{"compound": "a-InGaZnO4 (low density, 5.53 g/cc)", "system": "O atom (bonded to 3 In and 1 Zn; 2.27 Å from the defect) at an O vacancy (charge +2; the missing O was bonded to 2 In, 1 Ga and 1 Zn; nearest metals Ga at 2.0 Å, Zn at 2.0 Å, In at 2.2 Å, In at 2.7 Å and In at 2.8 Å)", "method": "r²SCAN", "remark": "not checked against measurements; a learned potential made the glass; without the cell's charged background, about 0.2 eV higher per unit of positive charge; with the core hole its sign may differ", "initial-state O 1s core-level binding energy shift relative to the O average in the defect-free film [eV]": 0.47, "ΔE_B(O 1s, initial state) with respect to the same site in the defect-free cell [eV]": 0.74}
{"compound": "Ir 6-atom cluster on α-cristobalite SiO2(101) with 4.9 F per square nanometre", "system": "lowest form found, unreacted with the surface", "method": "HSE06+D3(BJ)//r2SCAN+rVV10", "remark": "the same calculation in r2SCAN+rVV10 missed its lab check; rests on an intact structure that is metastable against reacting with the surface", "binding energy per atom relative to free atoms (positive = bound) [eV]": 3.56, "fragmentation energy, N → 4 + 2 atoms, both fragments adsorbed [eV]": 4.64}